[AM05] BaAg2SnSe4 in I222, (0 1 0) face, film 3.7 angstroms in thickness: computed band gap E_g = 2.04 eV; vs experimental value: bulk BaAg2SnSe4 (orthorhombic, I222): band gap 1.42 eV
[HSE06@PBE] monoclinic InGaO3, (1 0 0) face, film 19.4 angstroms in thickness (remark: doubtful: differences from other cells or methods may come from unequal k-meshes, smearings or other settings): computed band gap E_g = 3.13 eV; vs experimental value: bulk InGaO3 (β-Ga2O3 type, C2/m): band gap 3.3 eV (approximate)